Simulation summary

| Crystal | Space group | Theory | Unit cell dimension a [Å] | c [Å] | ρ_calc [g/cm3] | Nearest-neighbor distance averaged over all atoms [Å] | Shortest interatomic distance [Å] |
|---|---|---|---|---|---|---|---|
| TiSiC2 | #186 | PBEsol | 3.221 | 10.27 | 3.599 | 1.912 | 1.876 |